Calculated properties

When a (11-20)-oriented surface of AlAsIn2P2 (space group P3m1) (8.3 Å thick) is calculated with DFT (PBEsol), the electron affinity χ is 4.00 eV.
We ran DFT (LDA) on Al2As3In2Sb (space group Pmm2) and found that its formation energy from the elements is -0.25 eV/atom.
We ran DFT (PBEsol) on SrAg4Au (space group P-6m2) and found that its calculated band gap is 0.00 eV.
We ran DFT (PBEsol) on Ge2S2SeSn2Te (space group Pm) and found that its calculated band gap is 0.39 eV.
We ran mBJ on substitutional hafnium on the yttrium site in scheelite-type AsO4Y (substituted fraction x = 1/4) and found that its net spin magnetisation per cell is 1 μB and its largest atomic spin magnetic moment is 0.332 μB.
When a (11-20)-oriented surface of CoIr (space group R-3m) (5.2 Å thick) is calculated with DFT (PBE), the net magnetization is 0.95 μB/atom.
When BiS3Sb (space group Pnma) is calculated with HSE06@PBE, the calculated band gap is 1.57 eV.
We ran DFT (PBE) on the (11-20) surface of TaVC (space group P3m1) (4.5 Å film) and found that its mean distance to the closest neighbouring atom is 2.024 Å, its geometric slab thickness excluding atomic radii is 3.029 Å and its min. internuclear distance is 1.962 Å.
We ran r2SCAN+rVV10 on TiCrC2 (space group R-3m) (remark: doubtful: it includes the strain energy of another functional's geometry) and found that its formation energy from the elements is -0.44 eV/atom.
When Ga5PAs4 (space group R3m) is calculated with DFT (PBE), the calculated band gap is 0.36 eV. In the lab, GaP0.2As0.8 (alloy, F-43m) shows a band gap of 1.65 eV (300 K, direct, electroreflectance).
When substitutional magnesium on the indium site (next to 3 As and 1 Sb) in AlAs2In2Sb (space group P3m1) ((0001) biaxial strain ε∥ = -1.6% (ordered-cell indexing), 25% Mg) is calculated with DFT (PBEsol) (remark: doubtful), the net spin magnetisation per cell is 0.207 μB and the largest atomic spin magnetic moment is 0.050 μB.
When Co2FeNi (space group I-4m2) is calculated with EAM (force field), the modulus of rigidity (Hill average) is 56.79 GPa, the VRH Young's modulus is 152.4 GPa, the elastic tensor component C11 is 193.4 GPa, the elastic tensor component C12 is 142.3 GPa, the elastic tensor component C13 is 148.0 GPa and the elastic tensor component C33 is 186.4 GPa.